With DFT (r2SCAN), we obtain for As3O4I in P4/mmm an E_form of -0.66 eV atom⁻¹. Calculations on Ge1 Nb1 Ni1 in #129 with vdW-DF-cx (remark: doubtful: it includes the strain energy of another functional's geometry) yield an E_form of -0.46 eV atom⁻¹. With DFT (r2SCAN), we obtain for B2 Ge1 Mg1 N4 in #121 an E_form of -0.58 eV atom⁻¹. Calculations on Al1 Ga4 Sb5 in #160 with DFT (r2SCAN) yield an E_form of -0.24 eV atom⁻¹. Calculations on Ca2 Mg1 O6 Te1 in #12 with DFT (r2SCAN) yield an E_form of -2.53 eV atom⁻¹. Calculations on Au2 Sn1 Te4 Zn1 in #121 with DFT (PBEsol) yield an E_form of -0.11 eV atom⁻¹. With hybrid DFT (HSE06), we obtain for Cu4 Li1 Sc1 in #216 an E_form of -0.14 eV atom⁻¹. Calculations on Cd1 Ge2 Sb4 Zn1 in #82 with hybrid DFT (HSE06) yield an E_form of -0.04 eV atom⁻¹.